compound & symmetry & theory & maximum first-shell Ta–neighbour separation r$_{max}$ [Å] \\
\hline
Ta$_2$O$_5$ & Cmmm, No. 65 & GGA-PBEsol & 2.195 \\